{"compound": "(101)-oriented Sn2AlNb5 surface", "space_group": "I4/mcm", "system": "11.6 Å film", "method": "r²SCAN+SOC", "remark": "doubtful: it includes the strain energy of another functional's geometry", "E_surf [J m⁻²]": 1.95}